First-principles data

formula & symmetry & theory & softest optical mode frequency at q = 0 (negative if unstable) [cm^-1] \\
\hline
ordered In$_{0.5}$Ga$_{0.25}$Al$_{0.25}$Sb & P3m1 & DFT-PBEsol & 27.63 \\
CoCu & P63/mmc & PET-OMat-S (machine-learned potential) & 85.66 \\